First-principles data

- Al1 Pt1 Sc1 (P-62m): HSE06 average DOS within approximately ±0.2 eV of the Fermi level 0.550 states/eV per atom
- Al1 Li1 Mo1 Os1 (F-43m), -1.2% biaxial strain in the (001) plane: r2SCAN+SOC average DOS within approximately ±0.2 eV of the Fermi level 0.105 states/eV per atom, energy difference ΔE with respect to the unstrained lattice 3.385 meV/atom, half-trace of the in-plane stress tensor (compression negative) -3.272 GPa
- In1 Zn1 Zr2 (Pmmm): LAK average DOS within approximately ±0.2 eV of the Fermi level 0.721 states/eV per atom, Fermi velocity averaged over the Fermi surface 3.369 10⁵ m/s
- N1 V2 Zr1 (Cmmm): LDA average DOS within approximately ±0.2 eV of the Fermi level 1.097 states/eV per atom, Fermi velocity averaged over the Fermi surface 1.997 10⁵ m/s
- Au2 Ca2 P1 Sb1 (P3m1), at 4 GPa: vdW-DF-cx average DOS within approximately ±0.2 eV of the Fermi level 0.104 states/eV per atom
- C1 Hf4 N1 (I-4m2): r2SCAN average DOS within approximately ±0.2 eV of the Fermi level 0.359 states/eV per atom, orientationally averaged unscreened plasma frequency 3.858 eV, ab-plane unscreened plasma frequency 3.671 eV, Drude ħω_p (c-axis component) 4.209 eV, direction-averaged ρλ 17.37 10⁻¹⁶ Ω m², (ρλ)_ab 17.75 10⁻¹⁶ Ω m²
- Hf2 N1 Zn1 (P63/mmc): SOGGA average DOS within approximately ±0.2 eV of the Fermi level 0.385 states/eV per atom
- SrLiZn2Ga (Imm2): r2SCAN average DOS within approximately ±0.2 eV of the Fermi level 0.488 states/eV per atom, orientationally averaged unscreened plasma frequency 5.341 eV, direction-averaged ρλ 12.97 10⁻¹⁶ Ω m²
- W2MoGeC4 (P3m1), +0.5% biaxial strain in the (11-20) plane: AM05 average DOS within approximately ±0.2 eV of the Fermi level 0.517 states/eV per atom
- B2 Co2 Lu1 (Fddd): r2SCAN average DOS within approximately ±0.2 eV of the Fermi level 0.398 states/eV per atom
- Hf1 Ir1 Ni1 Pt1 (Pmmm): rMS-RPBEl (remark: doubtful: the cells may be in different spin or electronic states, so their differences needn't come from the stated change) average DOS within approximately ±0.2 eV of the Fermi level 0.508 states/eV per atom, Fermi velocity averaged over the Fermi surface 3.542 10⁵ m/s
- Cu3 Pt1 (Pm-3m), at 3 GPa: rMS-RPBEl average DOS within approximately ±0.2 eV of the Fermi level 0.509 states/eV per atom
- Mg4 Sc1 Sr1 (F-43m), +0.8% uniaxial strain along [110]: AM05 average DOS within approximately ±0.2 eV of the Fermi level 0.889 states/eV per atom, energy difference ΔE with respect to the unstrained lattice 0.281 meV/atom, uniaxial stress σ (positive in tension) 0.428 GPa
- Mo1 Nb1 Si2 (P3m1): PBEsol average DOS within approximately ±0.2 eV of the Fermi level 0.509 states/eV per atom, G_Hill 48.18 GPa, E_Hill 133.3 GPa, stiffness matrix element C11 188.4 GPa, stiffness matrix element C12 171.8 GPa, stiffness matrix element C13 191.2 GPa
- Al6 Co1 Si2 (P-62m): HSE06 average DOS within approximately ±0.2 eV of the Fermi level 0.157 states/eV per atom
- Ni2In3 (P-3m1), -1.6% uniaxial strain along [11-20]: r2SCAN average DOS within approximately ±0.2 eV of the Fermi level 0.308 states/eV per atom, energy difference ΔE with respect to the unstrained lattice 1.699 meV/atom, uniaxial stress σ (positive in tension) -2.036 GPa
- TiV2Sn (Ama2): revTPSS average DOS within approximately ±0.2 eV of the Fermi level 1.695 states/eV per atom
- Nb2 Ta1 W3 (P4/mmm): vdW-DF2 average DOS within approximately ±0.2 eV of the Fermi level 0.800 states/eV per atom
- C3 Nb1 Si1 W1 (P3m1): HSE06 average DOS within approximately ±0.2 eV of the Fermi level 0.287 states/eV per atom
- Fe1 Pd3 Zn2 (P4/mmm): HSEsol (remark: doubtful: the run may have ended in a false, metastable or unconverged electronic or spin state) average DOS within approximately ±0.2 eV of the Fermi level 0.225 states/eV per atom, spin polarization P close to the Fermi level -22.11 %
- L12 Pt3Ge (Pm-3m): rev-vdW-DF2 average DOS within approximately ±0.2 eV of the Fermi level 0.401 states/eV per atom, Fermi velocity averaged over the Fermi surface 3.156 10⁵ m/s
- antiperovskite La3InO (Pm-3m), +2.25% uniaxial strain along [110], other dimensions held: LDA average DOS within approximately ±0.2 eV of the Fermi level 0.672 states/eV per atom
- Co1 Zr2 (I4/mmm), on the lattice of Ti2Co: LAK average DOS within approximately ±0.2 eV of the Fermi level 0.839 states/eV per atom, Fermi velocity averaged over the Fermi surface 3.469 10⁵ m/s
- C4 Hf2 Mo1 Si1 (P3m1), +2.25% uniaxial strain along [1-100], other dimensions held: r2SCAN average DOS within approximately ±0.2 eV of the Fermi level 0.286 states/eV per atom, energy difference ΔE with respect to the unstrained lattice 5.903 meV/atom, uniaxial stress σ (positive in tension) 5.946 GPa
- C4 Sn2 Ta1 Ti1 (P3m1): r2SCAN average DOS within approximately ±0.2 eV of the Fermi level 0.207 states/eV per atom
- Ge7 Pb1 (P3m1): HSE06 average DOS within approximately ±0.2 eV of the Fermi level 0.083 states/eV per atom
- Se4 Sn3 (C2/m): HSE06 average DOS within approximately ±0.2 eV of the Fermi level 0.335 states/eV per atom
- Cu1 In2 La1 Si1 (Imm2): WC average DOS within approximately ±0.2 eV of the Fermi level 0.495 states/eV per atom
- SrZn2GeSi (I4mm): HISS average DOS within approximately ±0.2 eV of the Fermi level 0.121 states/eV per atom
- Li1 Mg1 Y2 (P4mm): WC average DOS within approximately ±0.2 eV of the Fermi level 1.234 states/eV per atom, Fermi velocity averaged over the Fermi surface 2.131 10⁵ m/s
- Ge1 Ir1 Ti1 (P-6m2), +0.75% uniaxial strain along [0001]: r2SCAN average DOS within approximately ±0.2 eV of the Fermi level 0.681 states/eV per atom, Fermi velocity averaged over the Fermi surface 4.129 10⁵ m/s, energy difference ΔE with respect to the unstrained lattice 0.936 meV/atom, uniaxial stress σ (positive in tension) 2.404 GPa
- Co3 Ga1 Mg2 (R-3m), -1% biaxial strain in the (0001) plane: r2SCAN average DOS within approximately ±0.2 eV of the Fermi level 0.327 states/eV per atom, spin polarization P close to the Fermi level -24.46 %, maximum site-projected spin moment 1.596 Bohr magnetons, energy difference ΔE with respect to the unstrained lattice 2.555 meV/atom, half-trace of the in-plane stress tensor (compression negative) -3.007 GPa